Simulation summary

AgCo$_{3}$Mo$_{2}$ in P-6m2, lattice parameters set to Mo$_{2}$Co$_{3}$Ni values | GGA-PBEsol | average DOS within approximately ±0.2 eV of the Fermi level: 0.901 states/eV per atom
BiTi$_{2}$ in I4/mmm | HISS (remark: doubtful: the cells may be in different spin or electronic states, so their differences needn't come from the stated change) | average DOS within approximately ±0.2 eV of the Fermi level: 0.615 states/eV per atom
Ag$_{2}$AuPd$_{5}$ in P2/m | GGA-PBEsol | average DOS within approximately ±0.2 eV of the Fermi level: 1.101 states/eV per atom | Voigt–Reuss–Hill shear modulus: 53.66 GPa | Young's modulus (Voigt–Reuss–Hill average): 146.2 GPa | Hill-averaged Poisson ratio: 0.363 | longitudinal acoustic velocity (polycrystalline average): 4.409 km/s | v$_{t}$ (polycrystal): 2.047 km/s
Au2Al in Fm-3m | GGA-PBEsol | average DOS within approximately ±0.2 eV of the Fermi level: 0.331 states/eV per atom | average band velocity magnitude at E$_{F}$: 13.12 10⁵ m/s | Voigt–Reuss–Hill shear modulus: 17.36 GPa | Young's modulus (Voigt–Reuss–Hill average): 49.74 GPa | elastic tensor component C$_{11}$: 138.3 GPa | elastic tensor component C$_{12}$: 116.0 GPa
NTaW in P31m, lattice parameters set to TaNbN values | HSE | average DOS within approximately ±0.2 eV of the Fermi level: 0.348 states/eV per atom
Co2AgAl in P3m1, +1% uniaxial strain along [1-100] | GGA-PBEsol | average DOS within approximately ±0.2 eV of the Fermi level: 0.797 states/eV per atom | average band velocity magnitude at E$_{F}$: 2.914 10⁵ m/s | degree of spin polarisation around E$_{F}$: -47.58 % | highest spin magnetic moment among all atomic sites: 1.833 μ_B | strain energy: 0.487 meV/atom | applied uniaxial stress (σ > 0 for tension): 1.404 GPa
InPt$_{2}$Te$_{3}$ in P-3m1 | r²SCAN | average DOS within approximately ±0.2 eV of the Fermi level: 0.410 states/eV per atom | intraband plasma frequency ω$_{p}$ (isotropic average): 5.915 eV | ab-plane unscreened plasma frequency: 6.124 eV | c-axis Drude plasma frequency: 5.473 eV | product of resistivity and electron mean free path, averaged over directions: 13.20 10⁻¹⁶ Ω m² | basal-plane ρλ: 12.21 10⁻¹⁶ Ω m²
AgBaGaZn$_{2}$ in Imm2, at a pressure of 4 GPa | HSE | average DOS within approximately ±0.2 eV of the Fermi level: 0.344 states/eV per atom
ordered Sn$_{0.5}$Ge$_{0.25}$Si$_{0.25}$ in Pmm2, (001) in-plane biaxial strain of +0.75% | DFT-LDA | average DOS within approximately ±0.2 eV of the Fermi level: 0.041 states/eV per atom | strain energy: 0.976 meV/atom | mean in-plane normal stress in the tension-positive convention: 0.768 GPa
Y2RuSi in P4/mmm | OFR2 | average DOS within approximately ±0.2 eV of the Fermi level: 0.451 states/eV per atom | average band velocity magnitude at E$_{F}$: 5.475 10⁵ m/s
BaZn3In in I4mm | GGA-PBEsol | average DOS within approximately ±0.2 eV of the Fermi level: 0.614 states/eV per atom
Pd$_{3}$Rh in Pm-3m | HSE | average DOS within approximately ±0.2 eV of the Fermi level: 1.211 states/eV per atom
CoFe$_{2}$Ge in P4/mmm, (100) in-plane biaxial strain of -1% | HSE | average DOS within approximately ±0.2 eV of the Fermi level: 0.265 states/eV per atom | degree of spin polarisation around E$_{F}$: -13.27 % | highest spin magnetic moment among all atomic sites: 3.210 μ_B | strain energy: 1.576 meV/atom | mean in-plane normal stress in the tension-positive convention: -2.078 GPa
AlNbRu$_{3}$Ti in Amm2 | GGA-PBEsol | average DOS within approximately ±0.2 eV of the Fermi level: 0.208 states/eV per atom | Voigt–Reuss–Hill shear modulus: 119.6 GPa | Young's modulus (Voigt–Reuss–Hill average): 307.7 GPa | intraband plasma frequency ω$_{p}$ (isotropic average): 3.376 eV | product of resistivity and electron mean free path, averaged over directions: 24.55 10⁻¹⁶ Ω m² | Hill-averaged Poisson ratio: 0.286
NiCu6Zn in P4/mmm | vdW-DF3-opt1 | average DOS within approximately ±0.2 eV of the Fermi level: 0.347 states/eV per atom
Ge$_{2}$Pd$_{2}$Sr in I4/mmm | SG4 | average DOS within approximately ±0.2 eV of the Fermi level: 0.551 states/eV per atom
GaAlO2 in R-3m, -2.4% uniaxial strain along [1-100] | AM05 | average DOS within approximately ±0.2 eV of the Fermi level: 0.019 states/eV per atom | strain energy: 6.225 meV/atom | applied uniaxial stress (σ > 0 for tension): -7.833 GPa
CuNiSiSr in P6$_{3}$mc | GGA-PBEsol | average DOS within approximately ±0.2 eV of the Fermi level: 0.460 states/eV per atom | Voigt–Reuss–Hill shear modulus: 37.72 GPa | Young's modulus (Voigt–Reuss–Hill average): 97.55 GPa | elastic tensor component C$_{11}$: 188.9 GPa | elastic tensor component C$_{12}$: 68.19 GPa | elastic tensor component C$_{13}$: 27.23 GPa
CN$_{3}$Nb$_{2}$Zr$_{2}$ in Cmmm | HSE | average DOS within approximately ±0.2 eV of the Fermi level: 0.267 states/eV per atom
In$_{4}$Ni in Pm-3m | HSE | average DOS within approximately ±0.2 eV of the Fermi level: 0.441 states/eV per atom
Co2Al2Si in P-3m1, +2% uniaxial strain along [0001], other dimensions held | vdW-DF3-opt2 | average DOS within approximately ±0.2 eV of the Fermi level: 0.607 states/eV per atom | strain energy: 4.167 meV/atom | applied uniaxial stress (σ > 0 for tension): 5.391 GPa
BaN$_{3}$Tc in Cmcm | DFT-LDA (remark: doubtful: the average over energy may be far from the value at the Fermi level itself, and can even change the other way) | average DOS within approximately ±0.2 eV of the Fermi level: 0.362 states/eV per atom
Hf$_{2}$Se$_{4}$Te$_{2}$Zr in P3m1 | DFT-LDA | average DOS within approximately ±0.2 eV of the Fermi level: 0.221 states/eV per atom
Cu$_{7}$Ga in Fm-3m | HSE12s (remark: doubtful: the k-mesh, or the interpolation on it, may be too coarse) | average DOS within approximately ±0.2 eV of the Fermi level: 0.153 states/eV per atom